DFT results

| compound | symmetry | system | theory | remark | pairwise interaction energy ΔE_int (positive = repulsive) [eV] |
|---|---|---|---|---|---|
| WSi7GeC7 | Cm | close pair | PBEsol | doubtful: the cells may differ in a second way, such as a distortion that only some of them made, so their differences needn't come from the stated change | -1.307 |
| Ga19Pb2N9P12 | P1, No. 1 | close pair | r²SCAN-L | doubtful: it includes the strain energy of another functional's geometry | -2.957 |
| La6In2Au10Ag3Ga9 | C2, No. 5 | close pair | PET-MAD-S 1.6 (machine-learned potential) | doubtful | 0.055 |
| Al4GaB7P12 | Cm, No. 8 | close pair | r2SCAN | doubtful: the cell isn't fully relaxed | -0.451 |
| CuAu11Si2 | Immm | middle pair | r²SCAN+SOC | doubtful: it includes the strain energy of another functional's geometry | -0.052 |
| tantalum titanium aluminum carbide Ta11TiAl3C9 | Cm, No. 8 | close pair | r2SCAN | doubtful: the reference from which the result counts may be unsound | 0.399 |
| BaNb6ZnO9 | Cm | close pair | PBEsol | doubtful: the reference from which the result counts may be unsound | -0.337 |
| SrMo15 | R-3m | close pair | rev-vdW-DF2 | doubtful: it includes the strain energy of another functional's geometry | -0.686 |
| Bi3Sb9Se10Cl2Te6 | P1, No. 1 | middle pair | r²SCAN+D3(BJ) | doubtful: the cells may differ in a second way, such as a distortion that only some of them made, so their differences needn't come from the stated change | -0.061 |
| Ir-Cu-Al-Ga compound Ir6Cu6Al11Ga | P1, No. 1 | middle pair | SOGGA | doubtful: it includes the strain energy of another functional's geometry | -0.176 |
| ordered Y2Ru3Si0.5Ge4.5 | P-1, No. 2 | close pair | HSE06 | doubtful: it includes the strain energy of another functional's geometry | -0.015 |
| Ta2Fe7NiRh2 | Cmm2 | close pair | HSE06 | doubtful: it includes the strain energy of another functional's geometry | -0.032 |
| Nb8CuRh7 | C2/m | far pair | MACE-MPA-0 (machine-learned potential) | - | -0.034 |
| Sn2Ge2BSi7 | P1, No. 1 | close pair | LDA | doubtful: the reference from which the result counts may be unsound | 0.795 |
| Ti-In-Hg compound Ti4In9Hg | Pm, No. 6 | middle pair | r²SCAN+SOC | doubtful: it includes the strain energy of another functional's geometry | 0.005 |
| Ru-Pt-Rh compound Ru8PtRh3 | P1, No. 1 | close pair | r²SCAN+SOC | doubtful: it includes the strain energy of another functional's geometry | -0.021 |
| Ag4Hg2Sn2S5ClSe2 | Cm, No. 8 | far pair | HSE06 | doubtful: it includes the strain energy of another functional's geometry | -0.929 |
| Ca4Mg2Pd5AuAs8 | P-42m, No. 111 | far pair | TM | doubtful: it includes the strain energy of another functional's geometry | 0.014 |
| zirconium cobalt gallium silicide Zr2Co12GaSi6 | Pm, No. 6 | close pair | GFN1-xTB (tight binding) | doubtful: it includes the strain energy of another functional's geometry | 0.655 |
| Na6Ca3Ge3Se2Br16 | P1 | far pair | PET-OMat-S (machine-learned potential) | - | -0.101 |
| LiPb5Cd2Te8 | P1 | close pair | PBEsol | doubtful | 0.145 |
| Zr-Ta-Co-Ga compound Zr5TaCoGa2 | Ama2, No. 40 | far pair | PET-OMAD-S (machine-learned potential) | - | 0.036 |
| Hg13Bi2Se9Te6 | Cm, No. 8 | middle pair | PBEsol | doubtful | 0.173 |
| Y9ZrIn6 | P-1 | close pair | PET-OMat-S (machine-learned potential) | - | -0.193 |